Simulation summary

With r2SCAN, we obtain for V_Cd in cubic CdTe (net charge -2 e) (remark: such values missed their lab check, which had only other elements) an initial-state Te 3d binding-energy shift from the perfect crystal (mean over 4 atoms 2.6 Å from the defect's centre) of -0.97 eV and an initial-state Cd 3d binding-energy shift from the perfect crystal (mean over 12 atoms 4.5 Å from the defect's centre) of -0.61 eV.